Task: estimate the r²SCAN+rVV10 result for CsRbBa3IrTa3O13 [Amm2].
Answer: formation enthalpy -2.90 eV per atom

Task: estimate the r²SCAN result for the (111) surface of Cs2Sn2W3O12 [P213].
Answer: surface energy 0.32 J/m²

Q: What does r²SCAN give for CoCa3NaO6 [C2/c]?
A: The magnetic moment per atom is 0.18 μB per atom.

Q: What does DD-RSH-CAM with spin-orbit coupling give for Bi4Se3S3 [Pmc2_1]?
A: The calculated band gap is 1.12 eV.

Q: What does PBEsol against the same mixture relaxed again give for VTiZr2N4 [R-3m] (compare: mixture)?
A: The PBEsol energy relative to the mixture of competing phases is 116 meV per atom.

Q: What does r²SCAN give for Si2PNCl2 [P3]?
A: The crystallographic density D_x is 1.86 g/cc, the energy relative to competing phases is 155 meV per atom and the cohesive energy per atom is 4.23 eV per atom.

Task: estimate the r²SCAN+rVV10 result for the (112) surface of MoZn4In8Sn3Sb15Te [Pm].
Answer: surface energy 0.60 J/m²

Q: What does r²SCAN give for Rh5Ag18GdF36 [P-1]?
A: The calculated band gap is 1.25 eV.

Q: What does r²SCAN+rVV10 give for Cs2Mg3S4 [Ibam]?
A: The bulk modulus K is 29 GPa.

Task: estimate the r²SCAN+rVV10 result for Nb2TaRbO8 [Cmmm].
Answer: cell volume per atom 13.1 A^3/atom

Task: estimate the r²SCAN result for Cd3SrGeS6 [Cc].
Answer: bulk modulus K 38 GPa

Q: What does r²SCAN give for the (001) surface of SrScHf2N4 [C2/m]?
A: The work function φ is 2.43 eV.